Computed values

hexagonal ReMo₃C₄ (space group P6̄m2, No. 187); Meep, on r2SCAN; wire-grid extinction ratio at 365 nm: 49.4 dB; wire-grid transmittance at 365 nm: 59 %
Ba6CoIn2Ta3O18 (space group R-3m), (10-14) surface, no spin; r2SCAN+rVV10; ionization potential: 3.98 eV
monoclinic Sr₃Ba₂Ge₂N₆ (space group C2/c, No. 15); r2SCAN with the gap of HSE06, with independent particles; film's extinction coefficient k at 193 nm: 1.17; film's refractive index n at 193 nm: 2.25
trigonal Ca₂BaP₂ (space group P3̄m1, No. 164); Boltzmann equation in r2SCAN+rVV10; share of the lattice thermal conductivity that is tunnelling between modes at 300 K by the Boltzmann equation in r2SCAN: 2.29 %; ratio of the best direction's lattice thermal conductivity to the worst's at 300 K by the Boltzmann equation in r2SCAN: 1.28; lattice thermal conductivity in its worst direction at 300 K by the Boltzmann equation in r2SCAN: 3.55 W/(m K); mean width of the phonons, as a share of their frequency, at 300 K by the Boltzmann equation in r2SCAN: 1.55 %; mean lattice thermal conductivity at 300 K by the Boltzmann equation in r2SCAN: 4.21 W/(m K); mean lattice thermal conductivity in r2SCAN with dispersion forces at 300 K in grains of 50 nm: 2.3 W/(m K)
monoclinic Li₆BP₃O₈ (space group Pm, No. 6); an independent-particle absorption spectrum (r2SCAN, shifted to HSE06's gap); calculated height of the onset of absorption above the band gap: 0.00 eV; birefringence at 589 nm: 0.391; refractive index at 589 nm: 1.94
CaBiAlTiO6 (space group Pc), (010) surface; r²SCAN; surface energy: 1.08 J/m²
cubic Sn₂Co₂₀CrB₆ (space group Fm3̄m, No. 225); r²SCAN; density: 8.75 g/cm³; cohesive energy: 4.96 eV/atom; states at Fermi level: 0.842 per eV per atom
cubic WAgO₃ (space group Pm3̄m, No. 221); r²SCAN; least plasma energy over polarisations: 5.10 eV; ratio of the second-greatest to the greatest of the three principal plasma energies: 1; share of sunlight that a flat surface absorbs: 38 %; transmittance of daylight through a film 10 nm thick: 92 %; plasmonic quality −ε1/ε2 at 633 nm: 2.39; reflectance at 633 nm: 70 %